DFT results

[PBE] SrCu2O2 (I41/amd), +3% biaxial strain in the (001) plane: calculated electronic band gap = 1.7 eV [expt.: unstrained SrCu2O2 (tetragonal, I41/amd): band gap = 3.3 eV (direct)]
[SevenNet-l3i5 (machine-learned potential)] Sr2MnAlO6 (P4/mmm, #123): isotropic shear modulus μ (Hill approximation) = 73.00 GPa, Hill-averaged Young's modulus = 186.5 GPa, C11 = 231.9 GPa, C12 = 101.3 GPa, C13 = 93.87 GPa, C33 = 215.7 GPa
[PW91] KCrSe2 (R-3m, #166), +1.5% biaxial (0001) strain at constant perpendicular cell length: maximum site-projected spin moment = 3.149 μ_B
[PBE+D4] CuBr-IV (P4/nmm) (remark: doubtful): mean clamped-ion dielectric constant = 5.596, static refractive index n(0) averaged over directions = 2.365 [expt.: CuBr (F-43m): refractive index = 2.16 (at 535 nm); CuBr (zincblende, F-43m): electronic permittivity = 4.5]